First-principles data

Calculations on a (0001)-oriented surface of hexagonal Hf₂ZnN [P6₃/mmc] with RPBE (remark: on the Hf side of (0001), next to Hf) yield an activation barrier Ea for CO(ads) dissociation calculated with the RPBE functional of 0.84 eV, a DFT-RPBE transition state energy for dissociative chemisorption of CO of -1.329 eV and a RPBE energy of CO fragments coadsorbed on neighboring sites of -4.18 eV. Calculations on the (0001) surface of Hf4BN2 [R-3m] with RPBE (remark: on (0001), next to Hf) yield an activation barrier Ea for CO(ads) dissociation calculated with the RPBE functional of 1.00 eV, a DFT-RPBE transition state energy for dissociative chemisorption of CO of -1.81 eV and a RPBE energy of CO fragments coadsorbed on neighboring sites of -5.33 eV. Calculations on a (0001)-oriented surface of hexagonal Hf₃Al₃C₅ [P6₃/mmc] with RPBE (remark: on the Al side of (0001), C next to Al and C, O to Al) yield an activation barrier Ea for CO(ads) dissociation calculated with the RPBE functional of 1.13 eV, a DFT-RPBE transition state energy for dissociative chemisorption of CO of -0.32 eV and a RPBE energy of CO fragments coadsorbed on neighboring sites of -1.52 eV. With RPBE, we obtain for a (112)-oriented surface of orthorhombic TiW₂Re [Immm] (remark: on (112), C next to Re, Ti and W, O to Ti and W) an activation barrier Ea for CO(ads) dissociation calculated with the RPBE functional of 0.55 eV, a DFT-RPBE transition state energy for dissociative chemisorption of CO of -1.27 eV and a RPBE energy of CO fragments coadsorbed on neighboring sites of -3.15 eV. With RPBE, we obtain for a (311̄)-oriented surface of monoclinic Hf₂Nb₂C₃ [C2/m] (remark: on (31−1), next to Hf and Nb) an activation barrier Ea for CO(ads) dissociation calculated with the RPBE functional of 0.56 eV and a DFT-RPBE transition state energy for dissociative chemisorption of CO of -1.285 eV.